Calculated properties

Calculations on an O atom (bonded to 2 In and 1 Ga; 2.95 Å from the defect) at interstitial H (charge +1; as a hydroxyl; nearest metals In at 2.5 Å, In at 2.5 Å, Zn at 2.6 Å, In at 2.7 Å and In at 2.7 Å) in amorphous InGaZnO4 of low density (4.75 g/cm³) with DFT-r2SCAN (remark: such values missed their lab check; a learned potential made the glass) yield a ¹⁷O C_Q of 4.63 MHz and an EFG asymmetry parameter η of 0.27.